First-principles data

Calculations on In on Si's site next to In on Si's site in diamond cubic Si [Fd-3m] (net spin 0 μB at charge 0 and 1 μB at charge -1) with HISS yield a generalized coordinate change ΔQ, charge states 0/-1 of 2.31 amu^½ Å and a ΔR_max between charge states 0 and -1 of 0.14 Å.

Calculations on a pair made of a magnesium-on-silicon substitution and a beryllium-on-silicon substitution in 4H-SiC [No. 186] (both defect sites at hexagonal (h) Si positions, net magnetization 2 μB in charge state 0 and 1 μB in charge state -1, with charge state -1 in a metastable structure) with HSE (remark: the spin is unsure) yield a generalized coordinate change ΔQ, charge states 0/-1 of 0.76 amu^½ Å and a ΔR_max between charge states 0 and -1 of 0.07 Å.